Computed values

[r2SCAN+rVV10] K2Pd2Tl (R-3m): volume = 37.6 Å³ per atom
[r2SCAN+rVV10] Ba6Te3SI2 (C2/m): mean Bader basin volume (Ba) = 30.2 Å³, mean Bader basin volume (Te) = 54.0 Å³, mean Bader basin volume (S) = 41.1 Å³, mean Bader basin volume (I) = 50.9 Å³